crystal & system & method & remark & result \\
\hline
amorphous indium gallium oxide with an atomic In:Ga ratio of 3:1 & Ga atom (with a share of the trapped electrons; neighbours O at 1.87, 2.00, 2.04 and 2.08 Å; nearest metal In at 2.64 Å; 1.99 Å from the defect) at an O vacancy (charge 0; the missing O was bonded to 1 In and 2 Ga; nearest metals Ga at 2.0 Å, In at 2.0 Å, Ga at 2.7 Å, Ga at 3.2 Å and In at 3.5 Å) & r2SCAN & not checked against measurements; a learned potential made the glass; with the core hole its sign may differ & Ga 1s binding energy shift without final-state effects, relative to the Ga average in the defect-free film 0.17 eV; initial-state Ga 1s core-level binding energy shift relative to the same atom in the defect-free structure 0.25 eV \\
otherwise H-saturated Si(110) surface & band of the bend of SiH bonded to three Si (4 modes per cell) at the reacting site after the step SiH2Cl2(g) → SiH2Cl* + Cl* (at two bonded surface atoms (bare Si and bare Si)), computational cell 1.3 nm² in area & r2SCAN+rVV10 & the product may have lower forms & ω$_{harm}$ (intensity-weighted mean) 635 cm⁻¹; harmonic frequency with H replaced by D 468 cm⁻¹ \\
Hf$_{0.5}$Zr$_{0.5}$O$_{2}$:Ta,N (antipolar Pbca, Ta = 3.12% of cations, N = 1.56% of anions) & unstressed, disorder represented by a single Zr$_{16}$Hf$_{15}$TaO$_{63}$N quasirandom cell & HSE06 on r2SCAN+rVV10 geometries & not checked against measurements & calculated band gap (counting any defect levels) 5.12 eV \\
the reaction C2H6* → C2H5* + H* on Si-terminated hexagonal MoSi2(10-11) & - & RPBE//rev-vdW-DF2 & - & E$_{TS}$ relative to the gas-phase reactant 1.88 eV \\
bare Cu(111) & TaCl5 adsorbed on a full inhibitor layer of aniline (bound by aniline → C6H6N* + ½ H2; 5.4 per nm²), less one molecule per cell,, 1.48 nm² cell, gas at 10 Pa & transition-state theory on rev-vdW-DF2//r2SCAN+rVV10 & not checked against measurements; with estimated vibrations & log10(equilibrium coverage) of the molecularly adsorbed species at 400 °C, as a fraction of sites and with reactions neglected -10.5 \\
SiFCH$_{3}$* dissociation to CH$_{3}$* + SiF* on TaSi$_{2}$(10$\bar{1}$2)-Si & - & optB88-vdW//rev-vdW-DF2 & the same calculation in rev-vdW-DF2 missed its lab check; the barrier may be too low, as DFT didn't follow the whole path & transition-state energy relative to the adsorbed reactant 0.97 eV \\
an isolated pair of neutral Os and Bi atoms & lowest electronic state found, head-on collision, by centre-of-mass energy & scalar-relativistic MP2 & not checked against measurements; lacks spin-orbit coupling, which matters here; less sure, as one determinant describes the pair poorly & minimum internuclear distance at a collision energy of 10 eV 1.790 Å; minimum internuclear distance at a collision energy of 30 eV 1.578 Å \\
H$_{2}$O$_{2}$-driven Ge–Si bond oxidation involving H$_{3}$O⁺ in aqueous medium for a cluster mimicking SiGe (GeH$_{2}$(SiH$_{3}$)-SiH$_{3}$) & 3 more explicit waters, c(etchant) = 1 mol/L, etchant preassembled, oxidation in one step & r2SCAN-D4/SMD//B3LYP-D4 & this method missed its lab check; ωB97M-V's barriers for Ge and SiGe are far above those from measured etch rates & activation free energy at 25 °C (largest rise from the reactants or any earlier minimum) 84.1 kJ mol⁻¹; base-10 logarithm of the per-bond Eyring rate in s⁻¹ at 25 °C and a pre-associated etchant concentration of 1 mol L⁻¹ -1.9 \\